First-principles data

compound; system; method; remark; initial-state Zn 1s binding energy relative to the average for zinc in the defect-free film [eV]; Zn 1s binding energy shift without final-state effects, relative to the same atom in the absence of the defect [eV]
InGaZnO₄ (amorphous, quench rate = 3 K/ps); "Zn atom (bonded to 3 O; to 4 O without the defect; 3.22 Å from the defect) at interstitial H (charge -1; as a hydroxyl; nearest metals Ga at 2.4 Å, Ga at 2.5 Å, Zn at 2.5 Å, Ga at 2.8 Å and In at 2.8 Å)"; DFT-r2SCAN; "not checked against measurements; a learned potential made the glass; the structure isn't a minimum in HSE06; metals trap two of the electrons, and in HSE06 such forms are almost never as stable as charge +1; includes a lasting rearrangement of the glass; without the cell's charged background, about 0.2 eV higher per unit of positive charge; with the core hole its sign may differ"; 0.97; 0.90